First-principles data

[DFT-HSE06] LuWO5 (C2/c) (remark: the magnetic order is undecided): net magnetization = 0.14 μB per atom